[r2SCAN] monoclinic PbGeSTe (space group Cm, No. 8): electron effective mass m* = 0.21 m₀
[r2SCAN] orthorhombic Zn3CdTe4 (space group Amm2, No. 38): mean high-frequency relative permittivity = 7.271, direction-averaged n(0) = 2.696